Simulation summary

DFT-LDA run on Bi3SbTe6 (#8), sheet, 1 layer thick finished: mean electron mass = 0.09 m_e
GGA-PBEsol run on m-zirconium dioxide, (010)-oriented surface, 10.4 Å thick layer finished: surface energy = 2.46 J/m2; vs lab value: ZrO2 (monoclinic, P21/c): mean surface energy = 3.4 J/m² (surface enthalpy, anhydrous surface, averaged over facets, calorimetry on nanoparticles)
GGA-PBE run on AlBN2 (#156), (11-20)-oriented surface, 5.7 Å thick layer finished: ionization energy = 5.25 eV
DFT-LDA run on Sn4S3Se5 (Pm), P substituting for S (site 1 of 3), 1 in 6 (remark: doubtful: it includes the strain energy of another functional's geometry) finished: substitution energy = 1.73 eV
GGA-PBE run on PdBaF4 (#140), neutral H interstitial defect (H(i)), 24 atoms per supercell, pure elements as reference finished: defect formation energy = 0.36 eV
r²SCAN+SOC run on W2MoZrTe8 (#6) (remark: doubtful: it includes the strain energy of another functional's geometry) finished: energy of formation = -0.27 eV/atom
DFT-LDA run on HfSeS (#8), sheet, 2-layer finished: ionization energy = 6.08 eV
GGA-PBE run on NiPd5 (#164), (10-10)-oriented surface, 7.2 Å thick layer finished: work function = 4.95 eV
DFT-LDA run on NbSSe (#186), sheet, 1 layer thick (remark: doubtful: it includes the strain energy of another functional's geometry) finished: energy of formation = -1.01 eV/atom
GGA-PBEsol run on PbGe5 (#4) finished: calculated band gap = 0.00 eV
HSEsol run on CdCl2, sheet, under +0.8% of biaxial strain in its plane finished: electron affinity = 3.58 eV
HSE06@PBE run on Sn2ZnO3 (#8) finished: calculated band gap = 1.82 eV